First-principles data

Ir2Si3S3 [R-3]
functional: r2SCAN+rVV10
total magnetic moment per atom: 0.00 μB/atom